First-principles data

* Ca₃MoO₆ in No. 146: r2SCAN net magnetic moment 0.0 μB per atom
* Cu₁₆ScAl₁₅Se₂₄S₈ in No. 1: B3LYP net magnetic moment 0.0 μB per atom